Calculated properties

crystal, system, functional, remark, C_Q (e²qQ/h) of ¹⁷O [MHz]
am-InGaZnO₄, "O atom (bonded to 2 In, 1 Ga and 1 Zn; to 2 In and 1 Zn without the defect; 3.42 Å from the defect) at interstitial H (charge -1; as a hydroxyl; nearest metals Ga at 2.5 Å, Zn at 2.7 Å, In at 3.0 Å, In at 3.2 Å and Zn at 3.6 Å)", LAK on r²SCAN geometries, "such values missed their lab check; a learned potential made the glass; metals trap two of the electrons, and in HSE06 such forms are almost never as stable as charge +1; includes a lasting rearrangement of the glass", 1.80